{"formula": "monoclinic CdSn2IBr5", "sg": "Cm", "xc": "DFT-LDA", "remark": "doubtful: it includes the strain energy of another functional's geometry", "alloy formation enthalpy from the C2/m parent compounds CdSn2I6 and CdSn2Br6 [meV atom⁻¹]": 22.25}